Computed values

When Sc2Fe9Ga (P4/mmm) is calculated with PET-OMat-S (machine-learned potential), the elastic stiffness c11 is 93.93 GPa, the elastic stiffness c12 is 132.4 GPa, the elastic stiffness c13 is 102.3 GPa, the elastic stiffness c33 is 149.4 GPa and the elastic stiffness c44 is 38.26 GPa.
We ran PET-MAD-S 1.6 (machine-learned potential) on Fr2PtH4 (I4/mmm) and found that its elastic stiffness c11 is 7.89 GPa, its elastic stiffness c12 is 12.81 GPa, its elastic stiffness c13 is 9.59 GPa, its elastic stiffness c33 is 28.12 GPa and its elastic stiffness c44 is 3.00 GPa.
We ran GGA-PBEsol on Rb3TaSe4 (I-43m) (remark: doubtful: the cell is unstable against strain in DFT) and found that its elastic stiffness c11 is 36.31 GPa, its elastic stiffness c12 is 3.90 GPa and its elastic stiffness c44 is -5.33 GPa.
When BaCdPCl (R3m) is calculated with PET-MAD-S 1.6 (machine-learned potential), the elastic stiffness c11 is 69.06 GPa, the elastic stiffness c12 is 19.07 GPa, the elastic stiffness c13 is 10.79 GPa, the elastic stiffness c33 is 24.76 GPa and the elastic stiffness c44 is 1.38 GPa.
When HfSi5N8 (I-4) is calculated with GGA-PBEsol (remark: doubtful: the cell is unstable against strain in DFT), the elastic stiffness c11 is 135.4 GPa, the elastic stiffness c12 is 402.7 GPa, the elastic stiffness c13 is 184.2 GPa, the elastic stiffness c33 is 256.1 GPa and the elastic stiffness c44 is 117.2 GPa.
We ran r²SCAN on CaB2O3F2 (P31m) (at the lattice parameters of SrB2O3F2) and found that its elastic stiffness c11 is 204.7 GPa, its elastic stiffness c12 is 57.39 GPa, its elastic stiffness c13 is -7.18 GPa, its elastic stiffness c33 is 106.3 GPa and its elastic stiffness c44 is -15.73 GPa.
We ran PET-MAD-S 1.6 (machine-learned potential) on RaHg2P2 (P-3m1) and found that its elastic stiffness c11 is 85.20 GPa, its elastic stiffness c12 is 29.92 GPa, its elastic stiffness c13 is 32.40 GPa, its elastic stiffness c33 is 68.60 GPa and its elastic stiffness c44 is -19.31 GPa.
We ran CHGNet 0.3.0 (machine-learned potential) on La3Mn2O7 (I4/mmm) and found that its elastic stiffness c11 is 138.2 GPa, its elastic stiffness c12 is 101.8 GPa, its elastic stiffness c13 is 84.06 GPa, its elastic stiffness c33 is 163.8 GPa and its elastic stiffness c44 is -23.13 GPa.
When LuBiO4 (I41/amd) is calculated with GGA-PBEsol (remark: doubtful: the cell is unstable against strain in DFT), the elastic stiffness c11 is 197.1 GPa, the elastic stiffness c12 is 50.82 GPa, the elastic stiffness c13 is 92.93 GPa, the elastic stiffness c33 is 298.2 GPa and the elastic stiffness c44 is 47.34 GPa.
When Mg2SiO4 (I4/mmm) is calculated with GGA-PBEsol, the elastic stiffness c11 is 313.1 GPa, the elastic stiffness c12 is 105.1 GPa, the elastic stiffness c13 is 145.9 GPa and the elastic stiffness c33 is 343.4 GPa.
We ran r²SCAN on YSn2 (I41/amd) (remark: doubtful: the cell is unstable against strain in DFT) and found that its elastic stiffness c11 is 94.35 GPa, its elastic stiffness c12 is 43.98 GPa, its elastic stiffness c13 is 35.30 GPa, its elastic stiffness c33 is 103.0 GPa and its elastic stiffness c44 is -7.67 GPa.
When BeSnGe2P4 (I-4) is calculated with PET-OMAD-S (machine-learned potential), the elastic stiffness c11 is 74.67 GPa, the elastic stiffness c12 is 69.24 GPa, the elastic stiffness c13 is 53.39 GPa, the elastic stiffness c33 is 46.89 GPa and the elastic stiffness c44 is 4.36 GPa.
When TaTiSi (P4/nmm) is calculated with GGA-PBEsol (remark: doubtful: the cell is unstable against strain in DFT), the elastic stiffness c11 is 181.8 GPa, the elastic stiffness c12 is 220.5 GPa, the elastic stiffness c13 is 83.98 GPa, the elastic stiffness c33 is 360.0 GPa and the elastic stiffness c44 is 69.09 GPa.
When Hg5Cu3 (P4/mmm) is calculated with GGA-PBEsol (remark: doubtful: the cell is unstable against strain in DFT), the elastic stiffness c11 is 96.72 GPa, the elastic stiffness c12 is 95.21 GPa, the elastic stiffness c13 is 79.14 GPa, the elastic stiffness c33 is 83.77 GPa and the elastic stiffness c44 is -18.25 GPa.
We ran PET-MAD-S 1.6 (machine-learned potential) on CdScRhPt (F-43m) and found that its elastic stiffness c11 is 140.0 GPa, its elastic stiffness c12 is 141.8 GPa and its elastic stiffness c44 is 75.85 GPa.
When Ba2LaBiO6 (R-3) is calculated with r²SCAN (remark: doubtful: the cell is unstable against strain in DFT), the elastic stiffness c11 is 164.5 GPa, the elastic stiffness c12 is 117.0 GPa, the elastic stiffness c13 is 78.43 GPa, the elastic stiffness c33 is 160.8 GPa and the elastic stiffness c44 is 8.71 GPa.
We ran rVV10 on iron tetrafluoride (FeF4) (I-42m) (remark: doubtful: the cell is unstable against strain in DFT) and found that its elastic stiffness c11 is 43.04 GPa, its elastic stiffness c12 is -0.39 GPa, its elastic stiffness c13 is 6.38 GPa, its elastic stiffness c33 is 36.01 GPa and its elastic stiffness c44 is 6.36 GPa.
We ran r²SCAN on Hf3Ir (Pm-3n) (remark: doubtful: the cell is unstable against strain in DFT) and found that its elastic stiffness c11 is 188.5 GPa, its elastic stiffness c12 is 154.1 GPa and its elastic stiffness c44 is -86.09 GPa.
When Zr4AuCu (I422) is calculated with SevenNet-l3i5 (machine-learned potential), the elastic stiffness c11 is 141.5 GPa, the elastic stiffness c12 is 109.0 GPa, the elastic stiffness c13 is 88.77 GPa, the elastic stiffness c33 is 134.7 GPa and the elastic stiffness c44 is 25.28 GPa.
We ran MACE-MPA-0 (machine-learned potential) on PdAg6Au2In3 (P3m1) and found that its elastic stiffness c11 is 116.3 GPa, its elastic stiffness c12 is 72.24 GPa, its elastic stiffness c13 is 51.32 GPa, its elastic stiffness c33 is 119.4 GPa and its elastic stiffness c44 is 8.52 GPa.
We ran GGA-PBEsol on Ni2CuIn (Fm-3m) (remark: doubtful: the cell is unstable against strain in DFT) and found that its elastic stiffness c11 is 149.3 GPa, its elastic stiffness c12 is 172.4 GPa and its elastic stiffness c44 is 97.20 GPa.
We ran WC on lanthanum (La) (I4/mmm) (remark: doubtful: the cell is unstable against strain in DFT) and found that its elastic stiffness c11 is 31.42 GPa, its elastic stiffness c12 is 54.23 GPa, its elastic stiffness c13 is 18.13 GPa, its elastic stiffness c33 is 50.58 GPa and its elastic stiffness c44 is 17.72 GPa.
When PdNi7Ge4 (P-3m1) is calculated with SevenNet-0 (machine-learned potential), the elastic stiffness c11 is 199.5 GPa, the elastic stiffness c12 is 202.6 GPa, the elastic stiffness c13 is 108.1 GPa, the elastic stiffness c33 is 185.9 GPa and the elastic stiffness c44 is 15.86 GPa.
We ran PET-OMat-S (machine-learned potential) on TiPd4Ge3 (I4/mmm) and found that its elastic stiffness c11 is 169.7 GPa, its elastic stiffness c12 is 97.25 GPa, its elastic stiffness c13 is 119.5 GPa, its elastic stiffness c33 is 133.3 GPa and its elastic stiffness c44 is -2.05 GPa.
When Sc3O4Br (P4/mmm) (at the lattice parameters of Lu3O4Br) is calculated with r²SCAN, the elastic stiffness c11 is 176.8 GPa, the elastic stiffness c12 is 60.70 GPa, the elastic stiffness c13 is -2.45 GPa, the elastic stiffness c33 is 71.07 GPa and the elastic stiffness c44 is -17.58 GPa.
We ran r²SCAN on SrInAs (P-6m2) (remark: doubtful: the cell is unstable against strain in DFT) and found that its elastic stiffness c11 is 46.14 GPa, its elastic stiffness c12 is 79.83 GPa, its elastic stiffness c13 is 13.66 GPa, its elastic stiffness c33 is 55.92 GPa and its elastic stiffness c44 is 22.65 GPa.
We ran MACE-MPA-0 (machine-learned potential) on CaPtSe3 (P63/mmc) (remark: doubtful: it relaxed to a cell whose proportions differ from the given one's by over 8%) and found that its elastic stiffness c11 is 38.04 GPa, its elastic stiffness c12 is 92.09 GPa, its elastic stiffness c13 is 42.56 GPa, its elastic stiffness c33 is 91.19 GPa and its elastic stiffness c44 is -40.43 GPa.
We ran EAM (force field) on Au (I4/mmm) (remark: doubtful: it relaxed to a cell whose proportions differ from the given one's by over 8%) and found that its elastic stiffness c11 is 151.8 GPa, its elastic stiffness c12 is 167.5 GPa, its elastic stiffness c13 is 151.0 GPa, its elastic stiffness c33 is 167.7 GPa and its elastic stiffness c44 is 43.05 GPa.
When Ru7Co (R-3m) is calculated with SevenNet-0 (machine-learned potential), the elastic stiffness c11 is 392.6 GPa, the elastic stiffness c12 is 327.1 GPa, the elastic stiffness c13 is 282.0 GPa, the elastic stiffness c33 is 396.6 GPa and the elastic stiffness c44 is 11.83 GPa.
When Cd5Cu (P4/mmm) is calculated with MACE-MPA-0 (machine-learned potential) (remark: doubtful: the cell is unstable against strain in DFT), the elastic stiffness c11 is 53.31 GPa, the elastic stiffness c12 is 46.43 GPa, the elastic stiffness c13 is 37.92 GPa, the elastic stiffness c33 is 53.48 GPa and the elastic stiffness c44 is -4.44 GPa.
We ran PET-OMat-S (machine-learned potential) on Sr3Fe2O4I2 (I4/mmm) and found that its elastic stiffness c11 is 118.5 GPa, its elastic stiffness c12 is 56.08 GPa, its elastic stiffness c13 is 0.22 GPa, its elastic stiffness c33 is -0.75 GPa and its elastic stiffness c44 is -0.10 GPa.
We ran PET-OMat-S+D3(BJ) (machine-learned potential) on FeO4 (I-42m) (at the lattice parameters of RuO4) and found that its elastic stiffness c11 is -0.89 GPa, its elastic stiffness c12 is -9.68 GPa, its elastic stiffness c13 is 9.05 GPa, its elastic stiffness c33 is -26.97 GPa and its elastic stiffness c44 is -2.42 GPa.